- wurtzite Al0.75Y0.25N(0001) sandwiched between short-circuited Zr-terminated ZrB2(0001) electrodes, 8 cation planes thick, ordered alloy with zigzag chains of the rarer cation, AlB2-type ZrB2 strained to fit the film, abrupt single-domain model, at the interface that the polarization points toward: r²SCAN+rVV10 (remark: not checked against measurements; the electrode is strained by up to 5.6%) areal density of contacts from the film's N to the electrode's Zr 2.7 per nm², shortest length of contacts from the film's N to the electrode's Zr 2.50 Å, mean length of contacts from the film's N to the electrode's Zr 2.50 Å, areal density of contacts from the film's Al to the electrode's Zr 24.2 per nm², shortest length of contacts from the film's Al to the electrode's Zr 3.01 Å, mean length of contacts from the film's Al to the electrode's Zr 3.11 Å